1. ZrNbC (P-3m1), 2/2 superlattice: DFT (PBEsol) cell volume per atom 15.1 Å^3/atom
2. CeAuSi (P63mc): DFT (PBEsol) cell volume per atom 21.2 Å^3/atom